r2SCAN+rVV10 gives atomic H adsorbed on amorphous SiO2 with 4.1 Si-CH3 per nm² (adsorbate density 0.69 nm^-2) (remark: one small patch, and a learned potential made the glass; at best metastable, as a reacted form is lower in r2SCAN+rVV10) a deformation energy of the substrate of 0.00 eV, an interaction energy of the strained adsorbate and surface in the distortion/interaction analysis of -0.09 eV, a nonlocal correlation contribution to the adsorption energy (dispersion) of -0.05 eV, an adsorption ΔZPE of 0.04 eV and a highest harmonic ν̃ of the adsorbate of 319 cm⁻¹.

r2SCAN+rVV10 predicts that HfF4 on 1 ML fcc-site H preadsorbed on Ru(0001) (coverage 0.99 × 10¹⁴ cm⁻², molecular state) has a deformation energy of the substrate of 0.00 eV, an energy cost of distorting the adsorbate from its free geometry to its adsorbed geometry of 0.06 eV, an interaction energy of the strained adsorbate and surface in the distortion/interaction analysis of -0.50 eV, a nonlocal correlation contribution to the adsorption energy (dispersion) of -0.29 eV, an adsorption ΔZPE of 0.01 eV and a highest harmonic ν̃ of the adsorbate of 677 cm⁻¹.

r2SCAN+rVV10 gives HCl adsorbed on Si(111) with monolayer OH termination of the top Si atoms (coverage 0.87 × 10¹⁴ cm⁻², molecular state) (remark: partly dissociated, with a bond stretched by over 18%; an idealized termination) a deformation energy of the substrate of 0.38 eV, an energy cost of distorting the adsorbate from its free geometry to its adsorbed geometry of 0.68 eV, an interaction energy of the strained adsorbate and surface in the distortion/interaction analysis of -1.62 eV, a nonlocal correlation contribution to the adsorption energy (dispersion) of -0.13 eV, an adsorption ΔZPE of 0.03 eV and a highest harmonic ν̃ of the adsorbate of 1214 cm⁻¹.

r2SCAN+rVV10 predicts that H2S adsorbed on the fluorinated α-Al2O3(0001) surface with a bridging F density of 15.3 nm⁻² (coverage 0.73 × 10¹⁴ cm⁻², molecular state) has a deformation energy of the substrate of 0.00 eV, an energy cost of distorting the adsorbate from its free geometry to its adsorbed geometry of 0.00 eV, an interaction energy of the strained adsorbate and surface in the distortion/interaction analysis of -0.15 eV, a nonlocal correlation contribution to the adsorption energy (dispersion) of -0.10 eV, an adsorption ΔZPE of 0.03 eV and a highest harmonic ν̃ of the adsorbate of 2718 cm⁻¹.

r2SCAN+rVV10 predicts that EtOH adsorbed on hydroxylated monoclinic ZrO2(-111), with 4.5 bridging OH per nm² (coverage 0.75 per nm², intact) (remark: a bond of the surface opens) has a deformation energy of the substrate of 0.71 eV, an energy cost of distorting the adsorbate from its free geometry to its adsorbed geometry of 0.19 eV, an interaction energy of the strained adsorbate and surface in the distortion/interaction analysis of -2.28 eV and a nonlocal correlation contribution to the adsorption energy (dispersion) of -0.24 eV.

r2SCAN+rVV10 predicts that ZrCl4 adsorbed on bare Rh(111) (coverage 1.01 per nm², intact) has a deformation energy of the substrate of 0.31 eV, an energy cost of distorting the adsorbate from its free geometry to its adsorbed geometry of 2.93 eV, an interaction energy of the strained adsorbate and surface in the distortion/interaction analysis of -6.12 eV, a nonlocal correlation contribution to the adsorption energy (dispersion) of -0.86 eV, an adsorption ΔZPE of 0.01 eV and a highest harmonic ν̃ of the adsorbate of 289 cm⁻¹.

r2SCAN+rVV10 gives the SiF2 adsorption complex on clean W(110) (coverage 0.88 × 10¹⁴ cm⁻², molecular state) a deformation energy of the substrate of 0.15 eV, an energy cost of distorting the adsorbate from its free geometry to its adsorbed geometry of 0.13 eV, an interaction energy of the strained adsorbate and surface in the distortion/interaction analysis of -3.32 eV, a nonlocal correlation contribution to the adsorption energy (dispersion) of -0.28 eV, an adsorption ΔZPE of 0.05 eV and a highest harmonic ν̃ of the adsorbate of 887 cm⁻¹.

r2SCAN+rVV10 gives PCl3 adsorbed on bare Ir(111) (coverage 0.98 per nm², intact) (remark: at best metastable, as a reacted form is lower in r2SCAN+rVV10) a deformation energy of the substrate of 0.22 eV, an energy cost of distorting the adsorbate from its free geometry to its adsorbed geometry of 0.00 eV, an interaction energy of the strained adsorbate and surface in the distortion/interaction analysis of -2.53 eV, a nonlocal correlation contribution to the adsorption energy (dispersion) of -0.53 eV, an adsorption ΔZPE of 0.04 eV and a highest harmonic ν̃ of the adsorbate of 534 cm⁻¹.

r2SCAN+rVV10 predicts that HfCl4 adsorbed on a free monolayer of h-BN (coverage 0.74 per nm², intact) has a deformation energy of the substrate of 0.01 eV, an energy cost of distorting the adsorbate from its free geometry to its adsorbed geometry of 0.00 eV, an interaction energy of the strained adsorbate and surface in the distortion/interaction analysis of -0.42 eV, a nonlocal correlation contribution to the adsorption energy (dispersion) of -0.28 eV, an adsorption ΔZPE of 0.01 eV and a highest harmonic ν̃ of the adsorbate of 397 cm⁻¹.

r2SCAN+rVV10 gives 3-hexyne adsorbed on Mo(110), with half a layer of O in threefold hollows (2×1) (coverage 0.89 × 10¹⁴ cm⁻², molecular state) (remark: a bond of the surface opens) a deformation energy of the substrate of 0.59 eV, an energy cost of distorting the adsorbate from its free geometry to its adsorbed geometry of 3.61 eV, an interaction energy of the strained adsorbate and surface in the distortion/interaction analysis of -7.75 eV and a nonlocal correlation contribution to the adsorption energy (dispersion) of -0.70 eV.

r2SCAN+rVV10 gives MgCp2 adsorbed on Si0.5Ge0.5(100)-(2×1), with one Cl on each dimer atom (coverage 0.82 × 10¹⁴ cm⁻², molecular state) (remark: one random arrangement of the alloy; at best metastable, as a reacted form is lower in r2SCAN+rVV10) a deformation energy of the substrate of 0.00 eV, an energy cost of distorting the adsorbate from its free geometry to its adsorbed geometry of 0.00 eV, an interaction energy of the strained adsorbate and surface in the distortion/interaction analysis of -0.49 eV and a nonlocal correlation contribution to the adsorption energy (dispersion) of -0.35 eV.

r2SCAN+rVV10 predicts that adsorbed HCl on clean GaAs(110) (coverage 0.74 × 10¹⁴ cm⁻², molecular state) (remark: at best metastable, as a reacted form is lower in r2SCAN+rVV10) has a deformation energy of the substrate of 0.02 eV, an energy cost of distorting the adsorbate from its free geometry to its adsorbed geometry of 0.00 eV, an interaction energy of the strained adsorbate and surface in the distortion/interaction analysis of -0.35 eV, a nonlocal correlation contribution to the adsorption energy (dispersion) of -0.13 eV, an adsorption ΔZPE of 0.03 eV and a highest harmonic ν̃ of the adsorbate of 2880 cm⁻¹.

r2SCAN+rVV10 predicts that HBr adsorbed on bare β-Si3N4(0001) (coverage 0.67 per nm², intact) (remark: the surface is metastable, as it has a lower form; at best metastable, as a reacted form is lower in r2SCAN+rVV10) has a deformation energy of the substrate of 0.16 eV, an energy cost of distorting the adsorbate from its free geometry to its adsorbed geometry of 0.01 eV, an interaction energy of the strained adsorbate and surface in the distortion/interaction analysis of -1.04 eV, a nonlocal correlation contribution to the adsorption energy (dispersion) of -0.18 eV, an adsorption ΔZPE of 0.07 eV and a highest harmonic ν̃ of the adsorbate of 2457 cm⁻¹.

r2SCAN+rVV10 predicts that EtSH adsorbed on TiN(111), with a full layer of NH in the places of the next N (coverage 1.08 × 10¹⁴ cm⁻², molecular state) (remark: an idealized termination) has a deformation energy of the substrate of 0.03 eV, an energy cost of distorting the adsorbate from its free geometry to its adsorbed geometry of 0.01 eV, an interaction energy of the strained adsorbate and surface in the distortion/interaction analysis of -0.47 eV and a nonlocal correlation contribution to the adsorption energy (dispersion) of -0.27 eV.

r2SCAN+rVV10 predicts that TiCl4 on 1 ML H-capped 4H-SiC(000-1) (one H atop each top C) (coverage 1.02 × 10¹⁴ cm⁻², molecular state) (remark: the gap nearly closes, so it's sensitive to the cell and method) has a deformation energy of the substrate of 0.00 eV, an energy cost of distorting the adsorbate from its free geometry to its adsorbed geometry of 0.00 eV, an interaction energy of the strained adsorbate and surface in the distortion/interaction analysis of -0.39 eV, a nonlocal correlation contribution to the adsorption energy (dispersion) of -0.29 eV, an adsorption ΔZPE of 0.00 eV and a highest harmonic ν̃ of the adsorbate of 500 cm⁻¹.

r2SCAN+rVV10 gives SiMe3(OEt) adsorbed on amorphous Si2N2O with 1.7 NH2, 3.4 OH and 3.4 NH per nm² (coverage 0.85 × 10¹⁴ cm⁻², molecular state) (remark: one small patch, and a learned potential made the glass; the surface is metastable, as it has a lower form) a deformation energy of the substrate of 0.06 eV, an energy cost of distorting the adsorbate from its free geometry to its adsorbed geometry of 0.06 eV, an interaction energy of the strained adsorbate and surface in the distortion/interaction analysis of -0.94 eV and a nonlocal correlation contribution to the adsorption energy (dispersion) of -0.41 eV.

r2SCAN+rVV10 gives AlCl3 on chlorinated rutile TiO2(110) (2.6 terminal Cl and 2.6 bridging Cl per nm²) (coverage 0.87 × 10¹⁴ cm⁻², molecular state) a deformation energy of the substrate of 0.86 eV, an energy cost of distorting the adsorbate from its free geometry to its adsorbed geometry of 1.06 eV, an interaction energy of the strained adsorbate and surface in the distortion/interaction analysis of -3.69 eV, a nonlocal correlation contribution to the adsorption energy (dispersion) of -0.49 eV, an adsorption ΔZPE of 0.04 eV and a highest harmonic ν̃ of the adsorbate of 668 cm⁻¹.

r2SCAN+rVV10 gives atomic H adsorbed on Ge(110), with one H on each top Ge atom (adsorbate density 0.74 nm^-2) (remark: at best metastable, as a reacted form is lower in r2SCAN+rVV10; a bond of the surface opens) a deformation energy of the substrate of 2.19 eV, an interaction energy of the strained adsorbate and surface in the distortion/interaction analysis of -3.21 eV, a nonlocal correlation contribution to the adsorption energy (dispersion) of 0.01 eV, an adsorption ΔZPE of 0.20 eV and a highest harmonic ν̃ of the adsorbate of 2075 cm⁻¹.

r2SCAN+rVV10 predicts that SF4 on amorphous HfO2 with 6.7 OH/nm² (coverage 0.84 × 10¹⁴ cm⁻², molecular state) (remark: one small patch, and a learned potential made the glass) has a deformation energy of the substrate of 0.27 eV, an energy cost of distorting the adsorbate from its free geometry to its adsorbed geometry of 0.31 eV, an interaction energy of the strained adsorbate and surface in the distortion/interaction analysis of -1.64 eV, a nonlocal correlation contribution to the adsorption energy (dispersion) of -0.44 eV, an adsorption ΔZPE of 0.02 eV and a highest harmonic ν̃ of the adsorbate of 809 cm⁻¹.

r2SCAN+rVV10 gives HexSH adsorbed on bare Cu(111) (coverage 0.67 per nm², intact) a deformation energy of the substrate of 0.06 eV, an energy cost of distorting the adsorbate from its free geometry to its adsorbed geometry of 0.04 eV, an interaction energy of the strained adsorbate and surface in the distortion/interaction analysis of -1.51 eV and a nonlocal correlation contribution to the adsorption energy (dispersion) of -0.63 eV.

r2SCAN+rVV10 predicts that tBuNH2 adsorbed on bare C54-TiSi2(001) (coverage 0.64 × 10¹⁴ cm⁻², molecular state) (remark: the thin slab distorts; the surface is metastable, as it has a lower form) has a deformation energy of the substrate of 0.10 eV, an energy cost of distorting the adsorbate from its free geometry to its adsorbed geometry of 0.05 eV, an interaction energy of the strained adsorbate and surface in the distortion/interaction analysis of -1.65 eV and a nonlocal correlation contribution to the adsorption energy (dispersion) of -0.35 eV.

r2SCAN+rVV10 gives CH2F2 adsorbed on bare CoSi2(111), ending in a Si-Co-Si trilayer (coverage 0.91 per nm², intact) a deformation energy of the substrate of 0.00 eV, an energy cost of distorting the adsorbate from its free geometry to its adsorbed geometry of 0.00 eV, an interaction energy of the strained adsorbate and surface in the distortion/interaction analysis of -0.21 eV, a nonlocal correlation contribution to the adsorption energy (dispersion) of -0.13 eV, an adsorption ΔZPE of 0.01 eV and a highest harmonic ν̃ of the adsorbate of 3101 cm⁻¹.

r2SCAN+rVV10 gives Si(OEt)4 adsorbed on bare RuAl(110) (coverage 1.00 × 10¹⁴ cm⁻², molecular state) (remark: at best metastable, as a reacted form is lower in r2SCAN+rVV10) a deformation energy of the substrate of 0.21 eV, an energy cost of distorting the adsorbate from its free geometry to its adsorbed geometry of 4.83 eV, an interaction energy of the strained adsorbate and surface in the distortion/interaction analysis of -7.03 eV and a nonlocal correlation contribution to the adsorption energy (dispersion) of -1.13 eV.

r2SCAN+rVV10 predicts that Ti(NMe2)4 adsorbed on a free monolayer of WSe2 (coverage 0.66 per nm², intact) has a deformation energy of the substrate of 0.00 eV, an energy cost of distorting the adsorbate from its free geometry to its adsorbed geometry of 0.05 eV, an interaction energy of the strained adsorbate and surface in the distortion/interaction analysis of -0.72 eV and a nonlocal correlation contribution to the adsorption energy (dispersion) of -0.58 eV.